Computed values

| Compound | Space group | System | Method | Remark | Result |
|---|---|---|---|---|---|
| NbSiC2 | #156 | N substituting for C (NC) (site 1 of 6), with 16.7% nitrogen | GGA-PBE | doubtful | average DOS within approximately ±0.4 eV of the Fermi level 0.278 states/eV per atom |
| Ir2Sr | #141 | La substituting for Sr (LaSr), 12.5% La-doped, under -1% (001) epitaxial strain | r²SCAN | - | average DOS within approximately ±0.4 eV of the Fermi level 0.828 states/eV per atom |
| rock-salt HfN | Fm-3m | - | optB86b-vdW | - | average DOS within approximately ±0.4 eV of the Fermi level 0.308 states/eV per atom |
| ordered Hf0.5Ti0.5MoSi2 | #25 | Ge substituting for Si (GeSi) (next to 2 Hf, 3 Mo, 6 Si and 1 Ti), with 6.25% germanium | GGA-PBE | - | average DOS within approximately ±0.4 eV of the Fermi level 0.613 states/eV per atom |
| HfZrN2 | P-6m2 | - | GGA-PBE | - | average DOS within approximately ±0.4 eV of the Fermi level 0.255 states/eV per atom |
| Nb2TaC3 | #164 | W substituting for Nb (WNb), site fraction 1/8 | r²SCAN | - | average DOS within approximately ±0.4 eV of the Fermi level 0.328 states/eV per atom |
| Pb3SiC2 | - | sheet | GGA-PBEsol | - | average DOS within approximately ±0.4 eV of the Fermi level 0.315 states/eV per atom |
| TiHf4C2N3 | #8 | neutral Ti on the Hf site (TiHf) (site 3 of 4), 30-atom host supercell | optB88-vdW | - | average DOS within approximately ±0.4 eV of the Fermi level 0.251 states/eV per atom |
| ordered Mg0.5Zn0.5Hf2N3I | #139 | - | r2SCAN+SOC | doubtful | average DOS within approximately ±0.4 eV of the Fermi level 0.189 states/eV per atom |
| TiZrCN | R3m | B substituting for N (next to 6 Ti), 12.5% B | GGA-PBEsol | - | average DOS within approximately ±0.4 eV of the Fermi level 0.285 states/eV per atom |
| C15 Pt2Sr | - | neutral Pt vacancy (VPt), 24-atom host supercell | r²SCAN | - | average DOS within approximately ±0.4 eV of the Fermi level 0.503 states/eV per atom |
| Ru2YSi2 | #139 | Hf substituting for Y (HfY), site fraction 1/5 | WC | - | average DOS within approximately ±0.4 eV of the Fermi level 0.482 states/eV per atom |
| SnGe6Si | P3m1 | - | r²SCAN | - | average DOS within approximately ±0.4 eV of the Fermi level 0.056 states/eV per atom |
| Mo3TaS8 | #25 | neutral interstitial O (O_i), 24-atom host supercell | DFT-LDA | - | average DOS within approximately ±0.4 eV of the Fermi level 0.215 states/eV per atom |
| ordered W0.5Mo0.5Ge0.5Si1.5 | #99 | - | r²SCAN | - | average DOS within approximately ±0.4 eV of the Fermi level 0.122 states/eV per atom |
| WNbSSe3 | #156 | neutral native S interstitial (S_i), 24-atom host supercell | GGA-PBE | - | average DOS within approximately ±0.4 eV of the Fermi level 0.294 states/eV per atom |
| TiSi | #65 | In substituting for Si (InSi), +0.8% (010) epitaxial strain, dopant fraction 1/16 | GGA-PBEsol | - | average DOS within approximately ±0.4 eV of the Fermi level 0.615 states/eV per atom |
| ordered Sn0.125Si0.875 | #156 | neutral Si vacancy (VSi) (site 6 of 7), 32-atom host supercell | GGA-PBE | - | average DOS within approximately ±0.4 eV of the Fermi level 0.165 states/eV per atom |
| θ-CuAl2 | #140 | neutral interstitial N (N_i), 24-atom host supercell | rSCAN | - | average DOS within approximately ±0.4 eV of the Fermi level 0.294 states/eV per atom |
| FeNiB2 | Pmn21 | Mn substituting for Fe, 25% Mn | SCAN | - | average DOS within approximately ±0.4 eV of the Fermi level 0.436 states/eV per atom; degree of spin polarisation around EF -6.31 %; net spin magnetisation per cell 6.124 Bohr magnetons; max. atomic spin moment ms 1.954 Bohr magnetons |
| ordered Sn0.5Si1.5GeC | #156 | - | GGA-PBE | - | average DOS within approximately ±0.4 eV of the Fermi level 0.128 states/eV per atom |
| B2 RuZr | - | Pd substituting for Ru (PdRu), site fraction 1/16 | GGA-PBE | - | average DOS within approximately ±0.4 eV of the Fermi level 0.429 states/eV per atom |
| Al2Zr5C3 | #166 | - | SCAN | - | average DOS within approximately ±0.4 eV of the Fermi level 0.298 states/eV per atom |
| Fe4ScGd | #216 | neutral Gd on the Sc site (GdSc), 24-atom host supercell | GGA-PBEsol | not the ground state | average DOS within approximately ±0.4 eV of the Fermi level 1.076 states/eV per atom; degree of spin polarisation around EF -22.02 %; net spin magnetisation per cell 57.7 Bohr magnetons; max. atomic spin moment ms 6.647 Bohr magnetons |